Calculated properties

Task: estimate the PET-OMat-S (machine-learned potential) result for a neutral La-on-Al antisite (site 1 of 3) in La2AgCu3Al4 (space group P-4m2) (30-atom cell, from the pure elements).
Answer: defect formation energy 1.57 eV

Task: estimate the HSE result for a neutral gold vacancy in Mg2Pd4AuBi (space group R-3m) (32-atom simulation cell, with respect to the elemental phases) (remark: doubtful: it includes the strain energy of another functional's geometry).
Answer: defect formation energy 1.67 eV

Q: What does r²SCAN+SOC give for a neutral tellurium vacancy (site 5 of 8) in MgCd5Hg2Te8 (space group Pm) (32-atom simulation cell, with respect to the elemental phases) (remark: doubtful: it includes the strain energy of another functional's geometry)?
A: The defect formation energy is 0.35 eV.

Q: What does HSE give for a neutral silver vacancy (next to 3 Ag and 3 Te) in ordered Ag2Se0.25Te0.75 (space group P1) (24-atom simulation cell, with respect to the elemental phases) (remark: doubtful: it includes the strain energy of another functional's geometry)?
A: The defect formation energy is 0.72 eV.

Q: What does r²SCAN+D3(BJ) give for a neutral selenium vacancy (site 2 of 6) in Ga8TeSe6S (space group P3m1) (48-atom simulation cell, with respect to the elemental phases)?
A: The defect formation energy is 3.35 eV.

Q: What does r²SCAN+SOC give for a neutral yttrium vacancy in YRhPt (space group Imma) (36-atom simulation cell, with respect to the elemental phases) (remark: doubtful: it includes the strain energy of another functional's geometry)?
A: The defect formation energy is 2.09 eV.

Task: estimate the rVV10 result for a neutral selenium vacancy (site 3 of 3) in HfSeTe (space group Cm) (27-atom simulation cell, with respect to the elemental phases).
Answer: defect formation energy 3.52 eV

Task: estimate the GGA-PBEsol result for neutral antimony on the scandium site (11-fold site) in Sc6IrSb2 (space group P31m) (27-atom simulation cell, with respect to the elemental phases).
Answer: defect formation energy 0.72 eV